Task: estimate the DD-r2SCAN result for an Os_Si center in beta-silicon nitride (net spin 0 μB at charge -2 and 1 μB at charge -3) (remark: one charge is never the lowest (negative U); the spin is unsure; such values missed their lab check).
Answer: free-to-bound emission linewidth at 0 K (electron capture in charge state -2) 0.50 eV and FWHM at 0 K of the luminescence from hole capture by a centre of charge -3 0.59 eV